DFT results

SevenNet-0 (machine-learned potential) run on Rh2O3(II)-type In2O3, (010) surface plane, 11.1 Å thick finished: surface energy = 1.13 J/m²
Buckingham (force field) run on TiO2 in Pnma, orthorhombic, (001) surface plane, 4.5 Å thick finished: surface energy = 0.74 J/m² [observed: TiO2 (rutile, P42/mnm): mean surface energy = 2.2 J/m² (anhydrous surface)]
PET-OMAD-S (machine-learned potential) run on SnSi3CGe3 in Cm, monoclinic, (010) surface plane, 7.6 Å thick finished: surface energy = 1.07 J/m²
PET-OMat-S (machine-learned potential) run on CuScSe2 in I-42d, tetragonal, (110) surface plane, 4.0 Å thick finished: surface energy = 0.22 J/m²
PBE run on MgO in Fm-3m, cubic, (110) surface plane, 22.3 Å thick (remark: doubtful: it includes the strain energy of another functional's geometry) finished: surface energy = 2.16 J/m² [observed: MgO (Fm-3m): mean surface energy = 1 J/m² (298 K)]
PBEsol run on MoP in P-6m2, (11-20) surface, 6.4 Å film (remark: doubtful: it includes the strain energy of another functional's geometry) finished: surface energy = 2.66 J/m²
PBEsol run on RuRhAl2 in P4/mmm, tetragonal, (110) surface plane, 4.2 Å thick finished: surface energy = 2.56 J/m²
PET-OMat-S (machine-learned potential) run on PtAu5 in C2/m, monoclinic, (100) surface plane, 7.1 Å thick finished: surface energy = 0.79 J/m²
EAM (force field) run on α-Zr, (0001) surface plane, 12.8 Å thick finished: surface energy = 1.53 J/m² [observed: Zr (α (hcp), P63/mmc): mean surface energy = 1.9 J/m²]
SCAN run on zinc blende GaSb in F-43m, cubic, (110) surface plane, 10.8 Å thick (remark: doubtful: it includes the strain energy of another functional's geometry) finished: surface energy = 0.59 J/m²
PBE run on ScAlAs2 in R-3m, (11-20) surface, 7.6 Å film finished: surface energy = 0.79 J/m²
LDA run on TiAl2 in Cmmm, orthorhombic, (010) surface plane, 6.0 Å thick (remark: doubtful: it includes the strain energy of another functional's geometry) finished: surface energy = 1.94 J/m²
PBEsol run on zinc-blende GaN in F-43m, (110) surface, 9.7 Å film (remark: doubtful: it includes the strain energy of another functional's geometry) finished: surface energy = 1.96 J/m²
PET-OMat-S (machine-learned potential) run on KLi2PS4 in I-42m, (100) surface, 6.5 Å film finished: surface energy = 0.20 J/m²
BLYP+D3 run on BaGa2As2 in P21/c, monoclinic, (010) surface plane, 9.9 Å thick (remark: doubtful: it includes the strain energy of another functional's geometry) finished: surface energy = 1.00 J/m²
PBE run on Al3BAs4 in R3m, rhombohedral, (11-20) surface plane, 9.6 Å thick (remark: doubtful: it includes the strain energy of another functional's geometry) finished: surface energy = 0.56 J/m²
PBEsol run on Ag2BrI in R3m, rhombohedral, (11-20) surface plane, 8.9 Å thick finished: surface energy = 0.07 J/m²
PBEsol run on HfTiAg in I4mm, tetragonal, (100) surface plane, 6.1 Å thick finished: surface energy = 1.95 J/m²
PBE run on LiIn2 in P-3m1, trigonal, (0001) surface plane, 21.7 Å thick finished: surface energy = 0.56 J/m²
PBEsol run on WMoSi4 in C2/m, monoclinic, (100) surface plane, 8.1 Å thick (remark: doubtful: it includes the strain energy of another functional's geometry) finished: surface energy = 2.66 J/m²
MACE-MPA-0 (machine-learned potential) run on Mg3ZnO4 in C2/m, monoclinic, (010) surface plane, 7.5 Å thick finished: surface energy = 1.87 J/m²
SCAN run on dhcp Al, (0001) surface plane, 4.7 Å thick finished: surface energy = 0.88 J/m² [observed: Al (fcc, Fm-3m): mean surface energy = 1.1 J/m²]
SevenNet-0 (machine-learned potential) run on LiBaBi in P-6m2, hexagonal, (11-20) surface plane, 4.9 Å thick finished: surface energy = 0.44 J/m²
PBEsol run on NbVN2 in P-6m2, hexagonal, (11-20) surface plane, 4.3 Å thick finished: surface energy = 2.74 J/m²
PBEsol run on CoCu in P-6m2, hexagonal, (11-20) surface plane, 7.4 Å thick finished: surface energy = 2.31 J/m²
PBEsol run on zinc blende ZnTe, (110) surface plane, 6.4 Å thick finished: surface energy = 0.35 J/m² [observed: surface energy = 0.56 J/m² ((110) face, fracture energy, fracture experiments)]
LDA run on ReGe2 in C2/m, monoclinic, (100) surface plane, 16.0 Å thick (remark: doubtful: it includes the strain energy of another functional's geometry) finished: surface energy = 1.87 J/m²
PBEsol run on Nb2W5 in C2/m, (001) surface, 5.2 Å film finished: surface energy = 3.75 J/m²
PBE run on L11 PtCu, (11-20) surface plane, 6.8 Å thick finished: surface energy = 1.86 J/m²
PBE run on Zr2CAl MAX phase in P63/mmc, hexagonal, (10-10) surface plane, 11.4 Å thick (remark: doubtful: it includes the strain energy of another functional's geometry) finished: surface energy = 2.30 J/m²
SevenNet-0+D3(BJ) (machine-learned potential) run on bridgmanite (MgSiO3), (001) surface plane, 4.8 Å thick finished: surface energy = 1.62 J/m²
SevenNet-0 (machine-learned potential) run on Hf2TiCN2 in P3m1, (11-20) surface, 7.9 Å film finished: surface energy = 2.47 J/m²